At the PW91 level, a (0001) film of Pb (about 15 Å thick) shows a DOS near EF (about ±0.2 eV) of 0.703 states/eV per atom.

According to GGA-PBE, tetragonal ZrO2 (100) (d_slab = 3.6 Å) has an ionization potential (IP) of 6.06 eV.

According to PW91, L12 ZnPt3 (No. 221) (remark: doubtful: it includes the strain energy of another functional's geometry) has a formation energy from the elements of -0.28 eV/atom.

According to r²SCAN, In2TeSe (110) (No. 123) (d_slab = 15.3 Å) has an E_surf of 0.23 J/m².

According to GGA-PBEsol, AlNi2As (No. 26) has a bulk modulus K of 146 GPa.

At the PET-MAD-S 1.6 (machine-learned potential) level, Cd2SeTe (11-20) (No. 156) (d_slab = 4.4 Å) shows an E_surf of 0.24 J/m².

At the DFT-LDA level, the point defect H_i^0 in ZrHfCN (No. 160) (28-atom host supercell, chemical potentials taken from the elemental phases) shows an E_f of 1.00 eV.

According to PBE+D3, the (11-20) surface of AuCd (P-6m2) (7.6 Å film) has a DOS near EF (about ±0.2 eV) of 0.445 states/eV per atom.

According to HSE06@PBE, ZnCdGeO4 (No. 51) has a theoretical Eg of 2.37 eV.

At the r²SCAN level, InScO3 (0001) (No. 148) (d_slab = 19.1 Å) shows an ionization potential (IP) of 6.38 eV.

According to GGA-PBE, the point defect Ag_Pt in PtNa2 (No. 63) (1-in-8 doping, with +1.5% equibiaxial strain parallel to (10-10)) has an energy of substitution of -0.24 eV.

According to GGA-PBE, In4ScY3O12 (No. 146) has an electron band mass of 0.39 m₀.

According to MACE-MPA-0 (machine-learned potential), Al2CuNi (No. 123) has a formation energy from the elements of -0.43 eV/atom.

According to MACE-MPA-0 (machine-learned potential), Ga3AlAs4 (No. 8) has a V/N of 23.6 Å^3/atom.

At the GGA-PBEsol level, TlCsClBr (110) (No. 99) (d_slab = 13.7 Å) (remark: doubtful: it includes the strain energy of another functional's geometry) shows an E_surf of 0.08 J/m².

According to GGA-PBE, hcp Tl (0001) (d_slab = 8.3 Å) has a ⟨dNN⟩ of 3.481 Å, a distance between the top and bottom atomic planes of the slab of 5.569 Å and a minimum nearest-neighbour distance of 3.481 Å.